Simulation summary

formula  method  energy from the start [eV]
Si: the Si(001) surface with 3 Ge and 1 Si added, structure 398a27  r2SCAN  -2.03